Computed values

According to PBE0-D3(BJ)/SMD//B3LYP-D4, the aqueous oxidation of the Si-H bond in SiF3-H by H2O2 with HCl (multi-step oxidation pathway, 3 extra explicit waters, 1 mol L⁻¹ pre-associated etchant) (remark: this method missed its lab check) has a Gibbs free energy barrier at 25 °C (largest rise from the reactants or any preceding minimum) of 79.1 kJ mol⁻¹ and a log10 of the per-bond transition state theory rate in s⁻¹ at 25 °C with 1 M preformed etchant complex of -1.1.
At the r2SCAN-D4/SMD//B3LYP-D4 level, H3O⁺-promoted hydrolysis of the Si–F bond of Si(OH)3-F in aqueous acid (no extra explicit H2O, [etchant] = 1 M, associative mechanism) (remark: this method missed its lab check; with so few waters the barrier may be far off) shows a Gibbs free energy barrier at 25 °C (largest rise from the reactants or any preceding minimum) of 133.5 kJ mol⁻¹ and a log10(k_Eyring/s⁻¹) per bond at 25 °C with 1 mol/L etchant of -10.6.
According to ωB97M-V/C-PCM//B3LYP-D4, SiO2 cluster model Si(OH)2O(SiH2O)4 (ring), Si-O bond of Si(OH)2-O, aqueous hydrolysis helped by NH3 (explicit solvation by 3 further H2O, 1 mol dm⁻³ etchant, by an associative mechanism) (remark: this method missed its lab check) has a Gibbs free energy barrier at 25 °C (largest rise from the reactants or any preceding minimum) of 60.1 kJ mol⁻¹ and a log10(k_Eyring/s⁻¹) per bond at 25 °C with 1 mol/L etchant of 2.3.
According to ωB97M-V/SMD//B3LYP-D4, the aqueous cleavage of the Ta-O bond of TaO(OH)2-OTaO(OH)2 (a cluster model of Ta2O5) by acetic acid (3 further explicit waters, etchant at 1 mol/L, a path on which the metal first binds the new group) (remark: this method missed its lab check; the metal has fewer neighbors than in many solids, so may react far more easily than its film; the metal may hold too few waters; ωB97M-V's barriers on metals are below measured ones; forms with a further bridge, which can be much lower, were left out) has a Gibbs free energy barrier at 25 °C (largest rise from the reactants or any preceding minimum) of 53.4 kJ mol⁻¹ and a log10(k_Eyring/s⁻¹) per bond at 25 °C with 1 mol/L etchant of 3.4.